| crystal | space group | functional | remark | E<sub>mix</sub> (ref. LiBr and LiCl, both Fm-3m) [meV per atom] |
|---|---|---|---|---|
| Li4BrCl3 | Pm-3m | PBE | - | 12.76 |
| Br1 Cl1 Li2 | P4/mmm | WC | doubtful: it includes the strain energy of another functional's geometry | 15.37 |